DFT results

Within DFT-r2SCAN, Fe1 N1 Ti2 in P6$_3$/mmc (remark: doubtful) is found to have an elastic constant C44 of 52.14 GPa, an orbital moment of the most magnetic element of 0.049 μB, a Poisson's ratio (Hill average) of 0.285, a longitudinal speed of sound in a polycrystal of 6.327 km/s, a transverse speed of sound in a polycrystal of 3.469 km/s and an elastic Debye temperature of 502.1 K. Within SevenNet-l3i5 (machine-learned potential), Ac1 Cs1 Se2 in P6$_3$/mmc is found to have an elastic constant C44 of 9.90 GPa, a Poisson's ratio (Hill average) of 0.300, a longitudinal speed of sound in a polycrystal of 2.691 km/s, a transverse speed of sound in a polycrystal of 1.439 km/s and an elastic Debye temperature of 140.8 K.